DFT results

Within AM05, Zr2Ag (I4/mmm) (-0.75% biaxial strain in the (001) plane) is found to have a N(E) within ~0.2 eV of EF of 0.659 states/eV per atom, a mean magnitude of the group velocity on the Fermi surface of 4.094 10⁵ m/s, an E_strain of 0.629 meV per atom and a mean biaxial stress (tension positive) of -0.493 GPa. tetragonal KLiTe (P4/nmm, #129) (+1% axial strain in the [001] direction) was studied in DFT-LDA, where its E_strain equals 0.199 meV per atom and its uniaxial normal stress (compression negative) equals 0.257 GPa.